Calculated properties

## NbTiO4 (Pc, #7)
MACE-MPA-0 (machine-learned potential) results
B_0: 165 GPa

## Co2RuSi (Fm-3m, #225)
LDA results
remark: doubtful
frequency of the lowest Γ-point optical mode (negative values denote imaginary frequencies): 78.40 cm^-1

## AlB3P4 (Imm2, #44)
vdW-DF-cx results
remark: doubtful
DOS within ~0.2 eV of E_F: 0.048 states/eV per atom

## InGaSe2 (P4/mmm, #123)
GGA-PBEsol results
DOS within ~0.2 eV of E_F: 0.395 states/eV per atom
polycrystalline shear modulus in the Voigt-Reuss-Hill approximation: 20.50 GPa
VRH Young's modulus: 55.34 GPa
C11: 81.99 GPa
C12: 44.28 GPa
C13: 50.68 GPa

## SbVTe4 (P-6m2, #187)
SCAN results
remark: doubtful: it includes the strain energy of another functional's geometry
enthalpy of formation: -0.06 eV atom⁻¹

## In2NAs (P-4m2, #115)
GGA-PBE results
C44: 33.85 GPa
Voigt-Reuss-Hill Poisson ratio ν_VRH: 0.346
Vickers hardness predicted by an empirical model: 3.781 GPa
longitudinal acoustic velocity (polycrystalline average): 4.214 km s⁻¹
transverse elastic wave velocity in the polycrystal: 2.046 km s⁻¹
θ_D^el: 243.9 K

## PbS2 (I4/mcm, #140), ε_biax = +1% in the (100) plane
GGA-PBE results
energy relative to the unstrained structure: 0.701 meV atom⁻¹
mean in-plane stress (negative in compression): 0.516 GPa

## GaAl2N3 (Immm, #71), uniaxially strained by +1.6% along [100], zero transverse strain
GGA-PBEsol results
ε_s: 27.7

## RuTaO4 (Cmmm, #65), at a pressure of 5 GPa
GGA-PBEsol results
calculated E_gap: 0.00 eV

## In3P2As (P3m1, #156)
GGA-PBEsol results
volume per atom: 26.3 A^3/atom

## LuF3 (P-3m1, #164), ε_[0001] = -3.6%, uniaxial
SevenNet-0 (machine-learned potential) results
energy relative to the unstrained structure: 19.05 meV atom⁻¹
σ (uniaxial, tension positive): -13.07 GPa

## Fe4WTeO12 (Cmmm, #65)
GGA-PBEsol results
volume per atom: 9.6 A^3/atom

## AgCuAl (I4mm, #107)
PET-OMat-S (machine-learned potential) results
enthalpy of formation: -0.11 eV atom⁻¹

## Ga2AlAsSb2 (Imm2, #44)
r²SCAN results
enthalpy of formation: -0.31 eV atom⁻¹

## Sc3InN4 (R-3m), +1.6% biaxial strain in the (0001) plane, other dimensions held
GGA-PBE results
hole effective mass (harmonic mean over directions): 0.546 m₀
mean in-plane stress (negative in compression): 7.198 GPa

## TiPb2C3 (P3m1, #156)
GGA-PBE results
volume per atom: 17.2 A^3/atom